Simulation summary

| Crystal | Symmetry | Method | Remark | net magnetization [μB per atom] |
|---|---|---|---|---|
| D019 Mg₃Sn | - | DFT-r2SCAN | - | 0.0 |
| Pd5Te3 | Ama2 | r2SCAN+rVV10 | - | 0.0 |
| VCuSi₂ | No. 129 | DFT-PBEsol | - | 0.0 |
| ordered Ba₀.₅Sr₀.₅PbSn | No. 10 | r2SCAN+rVV10 | - | 0.0 |
| MgZr₂SnO₆ | No. 73 | r2SCAN+rVV10 | - | 0.0 |
| ZnGe₄(NH₃)₂S₉ | No. 24 | DFT-HSE06 | - | 0.0 |
| Sb(BF₄)F₄ | No. 63 | r2SCAN+rVV10 | - | 0.0 |
| Ba₂Ir₂S₅ | No. 2 | DFT-r2SCAN | - | 0.0 |
| InGe3N5 | P212121 | DFT-r2SCAN | - | 0.0 |
| TiRuO4 | Cmmm | DFT-r2SCAN | - | 0.0 |
| V6Fe12Ga5Ge | Pmmm | DFT-r2SCAN | - | 0.0 |
| Cu₅MnO₄ | No. 12 | r2SCAN+U | the magnetic order is undecided | 0.0 |